{"formula": "W2SnSe4STe", "sg": "Cm", "xc": "rVV10", "remark": "doubtful: the cell and its end members may not have kept one structure", "energy of mixing from W2SnS5Te and W2SnSe5Te in the Cm structure [meV/atom]": -8.345}